DFT results

With PBEsol ΔSCF on HSE06 geometries, we obtain for a Si atom (bonded to 5 O at 1.65 to 1.83 Å; 2.3 Å from the defect's centre; 1.1 Å into the amorphous SiO2 from the interface) at interstitial H (charge +1; 1.5 Å into the amorphous SiO2 from the interface) in a stack of monoclinic-phase (001) HfO2 on top of a-SiO2 (remark: atoms' shifts narrowly missed their lab check; one small model of the interface; the frozen core made Si's shifts 12% too large in test molecules) a ΔEB(Si 2p) referenced to the average line position inside the a-SiO2 layer without the defect of 0.09 eV, a Si 2p binding energy shift due to initial-state effects, relative to the line averaged over the interior of the amorphous SiO2 before the defect is introduced of 0.74 eV and a total minus initial-state Si 2p BE shift, both measured from the mean line inside the amorphous SiO2 with the defect absent of -0.65 eV. With HSE06 on r2SCAN geometries, we obtain for an O atom (bonded to 2 In and 2 Ga; 3.44 Å from the defect) at an O vacancy (charge 0; the missing O was bonded to 2 In and 2 Ga; nearest metals In at 1.7 Å, Ga at 1.7 Å, In at 2.1 Å, Ga at 2.9 Å and Ga at 3.6 Å) in amorphous In-Ga mixed oxide with a molar In-to-Ga ratio of 2:1 (remark: such values missed their lab check; a learned potential made the glass; includes a lasting rearrangement of the glass) an oxygen-17 quadrupolar coupling C_Q of -3.56 MHz. Calculations on a Ga atom (bonded to 4 O; 3.84 Å from the defect) at interstitial H (charge -1; as H on metal; nearest metals Ga at 1.6 Å, Ga at 2.1 Å, Ga at 2.5 Å, Ga at 3.0 Å and Ga at 3.7 Å) in amorphous Ga-Zn mixed oxide with a molar Ga-to-Zn ratio of 5:1 with LAK on r2SCAN geometries (remark: such values missed their lab check; a learned potential made the glass; usually not the lowest form at this charge; includes a lasting rearrangement of the glass) yield a ⁷¹Ga quadrupole coupling constant (C_Q) of 8.2 MHz. With ωB97M-V/C-PCM//B3LYP-D4, we obtain for the cleavage of the Ga–P bond by HF in water for the Ga(OH)2(H2O)-PH2 cluster model of GaP (reactants plus 3 explicit H2O, etchant conc. 1 M, direct non-adduct route) (remark: this method missed its lab check; includes the metal's uptake of water; the metal may hold too few waters) a G(reactant complex) − G(separated reactants) at 25 °C of -18.3 kJ/mol, a ΔG(TS1) vs. separated reactants (H transfer, 25 °C) of 41.4 kJ/mol, a free energy of the intermediate with respect to the isolated reactants at 25 °C (bond unbroken, no new group on the metal center except water) of 0.6 kJ/mol, a Gibbs energy of the second transition state relative to the separated reactants (Ga-F forms, Ga-P breaks and H transfer, 25 °C) of 29.0 kJ/mol and a Gibbs energy ΔG of the post-reactive complex relative to the reactants at infinite separation (25 °C) of -36.7 kJ/mol. Calculations on a Zn atom (bonded to 4 O; 3.94 Å from the defect) at an O vacancy (charge +2; the missing O was bonded to 1 Ga and 2 Zn; nearest metals Zn at 2.1 Å, Zn at 2.3 Å, Ga at 2.9 Å, Zn at 3.1 Å and Zn at 3.2 Å) in amorphous In-Ga-Zn oxide (In:Ga:Zn = 1:1:4) with LAK on r2SCAN geometries (remark: such values missed their lab check; a learned potential made the glass) yield a ⁶⁷Zn quadrupole coupling C_Q (eQV_zz/h) of -11.2 MHz. With rev-vdW-DF2, we obtain for an ordered monolayer of the aminosilane C8H21NSi (O-H* + R-SiMe2(NMe2) → O-SiMe2R* + HNMe2, R = butyl) on Si(111), with one OH on each top Si atom (molecular coverage 3.13 nm⁻², 2 per periodic cell) (remark: not checked against measurements) a reaction energy per molecule relative to the uncoated surface and gas-phase molecules (negative = favorable) of -0.69 eV and an areal reaction energy ΔE/A (uncoated surface and gas as reference, ΔE < 0 favorable) of -2.2 eV/nm². Calculations on SiH3CH3 adsorbed on F-precovered (15.7 nm⁻²) Si-terminated TaSi2(10-12) (simulation cell of 1.53 nm² in the surface plane) with rev-vdW-DF2 (remark: the surface itself rearranges; the layer rearranges into a lower form than its reference; the layer has a lower arrangement that the search missed; the search may have missed a lower arrangement of the layer; may include a further rebuilding of the surface) yield a q_Bader(ads) of 0.19 e, an adsorption-induced work function shift Δφ of -0.46 eV and a highest harmonic vibrational frequency of the adsorbate of 3078 1/cm. Calculations on the band of the O-H stretch of weakly hydrogen-bonded OH bonded to Si (the higher in wavenumber of 2 such; 2 modes per cell) at the reacting site before the step Ge-O-H* + HfCl4 → Ge-O-HfCl3* + HCl (earlier: GeCl4 binds at O-H and loses Cl as HCl, then H2O replaces the grafted group's Cl with OH, releasing HCl (three times)) on α-cristobalite SiO2(101) surface with 4.9 single silanol groups per nm² (lateral cell size 1.6 nm²) with PBEsol yield an average length of the stretching bonds of 0.978 Å.